Calculated properties

| Crystal | Space group | Theory | Remark | Bulk over shear modulus | Longitudinal sound speed [km/s] | Transverse sound speed [km/s] | Mean sound speed [km/s] | Debye temperature [K] | Minimum lattice thermal conductivity [W/(m K)] |
|---|---|---|---|---|---|---|---|---|---|
| Tl2BaMo2O8 | R-3m, rhombohedral | r2SCAN | - | 5.26 | 2.93 | 1.14 | 1.29 | 147 | 0.42 |
| Y4Ag3In2 | C2/m | r2SCAN | metallic, and in good metals electrons carry most of the heat | 2.63 | 3.75 | 1.89 | 2.11 | 217 | 0.50 |
| CoTaS4 | Pmn21, orthorhombic | r²SCAN+rVV10 | - | 1.75 | 3.77 | 2.15 | 2.39 | 269 | 0.64 |
| NH4Zn4(NH3)(PO4)3 | P-1, triclinic | r2SCAN | - | 1.83 | 4.44 | 2.50 | 2.78 | 371 | 1.1 |
| Bi4ZnO9 | P2/c | r2SCAN | - | 2.30 | 4.00 | 2.10 | 2.35 | 287 | 0.77 |
| NiGeP3 | Cc, monoclinic | r2SCAN | metallic, and in good metals electrons carry most of the heat | 1.69 | 6.55 | 3.77 | 4.19 | 495 | 1.2 |
| BaLaSe2F | P4/nmm, tetragonal | r²SCAN+rVV10 | - | 4.14 | 3.53 | 1.51 | 1.71 | 167 | 0.39 |
| Li2(BH4)(NH2) | R-3, rhombohedral | r2SCAN | - | 1.85 | 5.65 | 3.17 | 3.52 | 508 | 1.6 |